{"compound": "CsAg2YCl6", "space_group": "R3, #146", "method": "r2SCAN+rVV10 shifted to the HSE06 gap", "index of refraction at 589 nm for light polarized perpendicular to the c-axis": 1.84, "refractive index nc at 589 nm": 1.86}
{"compound": "AuIn5Se8", "space_group": "P-42m", "method": "r2SCAN+rVV10 shifted to the HSE06 gap", "index of refraction at 589 nm for light polarized perpendicular to the c-axis": 2.95, "refractive index nc at 589 nm": 3.09}
{"compound": "RhTeCl", "space_group": "C2/m, #12", "method": "r2SCAN+rVV10 shifted to the HSE06 gap", "refractive index at 589 nm in a direction 55° from the a axis": 3.42, "index of refraction along b at a wavelength of 589 nm": 3.91, "refractive index at 589 nm at 26° to the c axis": 4.50}
{"compound": "C12H14Cl2N6O4", "space_group": "P-1, #2", "method": "r2SCAN+rVV10 shifted to the HSE06 gap", "refractive index at 589 nm in a direction 31° from the a axis": 1.59, "refractive index at 589 nm at 49° to the c axis": 1.83, "refractive index at 589 nm at 42° to the c axis": 1.88}
{"compound": "Ba2CaFeV2F14", "space_group": "C2/c, #15", "method": "r2SCAN+U shifted to the HSE06 gap", "refractive index at 589 nm at 37° to the c axis": 1.58, "refractive index at 589 nm in a direction 36° from the a axis": 1.59, "index of refraction along b at a wavelength of 589 nm": 1.59}
{"compound": "NaAgHfF6", "space_group": "P-31c, #163", "method": "r2SCAN shifted to the HSE06 gap", "index of refraction at 589 nm for light polarized perpendicular to the c-axis": 1.50, "refractive index nc at 589 nm": 1.48}
{"compound": "NdOsH5", "space_group": "Cmcm", "method": "r2SCAN shifted to the HSE06 gap", "refractive index at 589 nm for light polarized along a": 2.77, "index of refraction along b at a wavelength of 589 nm": 2.75, "refractive index nc at 589 nm": 3.26}
{"compound": "LiInZrBr6", "space_group": "P-31c, #163", "method": "r2SCAN+rVV10 shifted to the HSE06 gap", "index of refraction at 589 nm for light polarized perpendicular to the c-axis": 2.36, "refractive index nc at 589 nm": 2.47}